According to LAK on r2SCAN geometries, anatase TiO2 (I41/amd) with Ge on 3.12% of the Ti sites (9.1×10²⁰ cm⁻³) (periodic array of neutral dopants, at the undoped r2SCAN lattice, no spin-orbit coupling) (remark: not checked against measurements) has a number of itinerant carriers in the host bands per dopant of 0.00.
According to HSE06 on r2SCAN geometries, Pb-doped Si₃Ge (P-4m2, 3.12% of Ge sites substituted, 3.8×10²⁰ cm⁻³) (ordered alloy phase, periodic dopants in the neutral charge state, undoped r2SCAN lattice vectors, spin-orbit effects omitted) (remark: not checked against measurements) has a number of itinerant carriers in the host bands per dopant of 0.00, a theoretical intrinsic band gap of the host material of 0.905 eV and a theoretical HOMO–LUMO gap of the doped supercell over the sampled k-points of 0.847 eV.